Calculated properties

| crystal | symmetry | system | theory | result |
|---|---|---|---|---|
| LaY2C4S | Immm | - | r²SCAN | enthalpy of formation -0.91 eV atom⁻¹ |
| yttrium bromide (YBr3) | P6_3/mmc | - | r2SCAN+D4 | chain binding energy 67 meV/Å; dispersion-uncorrected chain binding energy E_b 20 meV/Å |
| europium rhodium arsenide (EuRhAs) | Pnma | - | r²SCAN | density ρ 9.22 g/cm^3; decomposition energy ΔE_d (compound minus competing phases) 57 meV per atom; E_coh 4.49 eV atom⁻¹; N(E_F) 0.86 per eV per atom |
| OsSeS | P2_13 | - | PBE | density ρ 10.06 g/cm^3; decomposition energy ΔE_d (compound minus competing phases) 18 meV per atom; E_coh 4.95 eV atom⁻¹; N(E_F) 0.04 per eV per atom |
| NiTiN | P4/nmm | - | r²SCAN | shear modulus of elasticity 133 GPa; Young's modulus E 338 GPa |
| lithium strontium ruthenium oxide (Li2SrRu2O7) | I4/mmm | - | r²SCAN | V/N 10.9 Å^3/atom |
| molybdenum aluminum silicide (Mo2Al3Si) | C2 | - | PBE | magnetization M 0.00 μ_B/atom |
| NiPdPtGe | Fmmm | - | r²SCAN | shear modulus of elasticity 62.1 GPa; Young's modulus E 169 GPa |
| cesium silver chromium chloride (Cs2AgCrCl6) | P-3m1 | - | r2SCAN+rVV10 | density ρ 3.84 g/cm^3; decomposition energy ΔE_d (compound minus competing phases) 15 meV per atom; E_coh 3.41 eV atom⁻¹ |
| Cs2SiF6 | P6_3mc | - | G0W0@r2SCAN, before the exciton | computed QP gap E_g (G₀W₀, no e–h interaction) 12.03 eV |
| nickel tin fluoride (NiSnF6) | R-3 | - | PBE | computed minimum direct band gap 1.55 eV |
| La3YTe6 | R-3c | - | r2SCAN+D4 | density ρ 6.30 g/cm^3; decomposition energy ΔE_d (compound minus competing phases) 64 meV per atom |
| MoOsSi | Pnma | no spin | r²SCAN | enthalpy of formation -0.27 eV atom⁻¹ |
| cesium iron ruthenium arsenide (CsFeRuAs2) | P4/nmm | - | r²SCAN | magnetization M 0.00 μ_B/atom |
| LiCdBi intermetallic | F-43m | - | HSE06 | computed electronic band gap 0.00 eV |
| yttrium iron germanide (YFe2Ge2) | I4/mmm | - | r²SCAN | density ρ 6.87 g/cm^3; decomposition energy ΔE_d (compound minus competing phases) -28 meV per atom; E_coh 4.72 eV atom⁻¹; N(E_F) 0.32 per eV per atom |
| Cs3Ni2AsO2(AsO4)2 | P1 | - | r2SCAN+U | magnetization M 0.00 μ_B/atom |
| zincblende CoO | - | element: Co | r2SCAN+U | electric field gradient V_zz at the Co site -0.28 10²¹ V/m²; field-gradient asymmetry (V_xx − V_yy)/V_zz at the Co nucleus 0.00; quadrupolar coupling constant (C_Q) of ⁵⁹Co 2.88 MHz; highest ⁵⁹Co nuclear quadrupole resonance (NQR) frequency 0.62 MHz |
| potassium indium titanium oxide (KInTi2O6) | Pmc2_1 | - | r2SCAN+U | magnetization M 0.00 μ_B/atom |
| La2FeO2S2 | Ibam | - | r²SCAN | density ρ 5.20 g/cm^3; decomposition energy ΔE_d (compound minus competing phases) 5 meV per atom; E_coh 6.07 eV atom⁻¹ |
| Ba2Pd4GaSn intermetallic | Pmm2 | - | r²SCAN | density ρ 7.44 g/cm^3; decomposition energy ΔE_d (compound minus competing phases) 17 meV per atom; E_coh 4.06 eV atom⁻¹; N(E_F) 0.38 per eV per atom |
| strontium osmium silicide (SrOsSi) | P4/nmm | - | r²SCAN | density ρ 6.74 g/cm^3; E_coh 5.33 eV atom⁻¹; N(E_F) 0.31 per eV per atom |
| KCrF3 | I4/mcm | - | r2SCAN+U | enthalpy of formation -2.87 eV atom⁻¹ |
| CuCl3 | R-3 | - | r2SCAN+rVV10 | enthalpy of formation -0.60 eV atom⁻¹ |